First-principles data

Calculations on SrAuSnF7 in P2/m with r²SCAN yield a ΔE_f of -2.77 eV per atom.

Calculations on Co3Ni in I4/mmm (j: 0.45, double counting: fixed, bands: pbesol, kelvin: 600) with PBEsol+DMFT at 600 K with J = 0.45 eV and a fixed double counting, paramagnetic yield a band gap of the paramagnetic state from DMFT of 0.0 eV, a DMFT mass renormalization of 1.72, a Sommerfeld coefficient γ per formula unit from DMFT of 44.9 mJ/(mol K²), a maximum persistent local magnetic moment along one axis in the paramagnetic state (DMFT) of 0.45 μB and a largest unscreened (instantaneous) local moment along one axis within DMFT of 1.46 μB.